According to r2SCAN, H interstitial near the amorphous Al2O3/amorphous InGaZn4O7 interface (site in a-InGaZn4O7 at 6.9 Å from interface no. 2, bound to 1 O in the +1 state and to 1 In plus 1 Zn in the -1 state) (remark: one site in one model; one charge is only metastable; the glass itself may hold the carrier; includes a wider rearrangement of the stack; the same calculation in HSE06 missed its lab check) has a +1/-1 CTL referenced to the VBM of amorphous InGaZn4O7 of 2.03 eV.
According to HSE06, an O vacancy near the interface of amorphous HfO2 on amorphous InGaZn4O7 (0.6 Å into the amorphous InGaZn4O7 from interface 1) (remark: one site in one model; one charge is only metastable; the glass itself may hold the carrier; a nearby site is lower; a lower state of another sort isn't counted; includes a wider rearrangement of the stack; a lower structure may be missing; this method missed its lab check) has a +2/+1 CTL referenced to the VBM of amorphous InGaZn4O7 of 3.43 eV and a +2/0 CTL referenced to the VBM of amorphous InGaZn4O7 of 2.98 eV.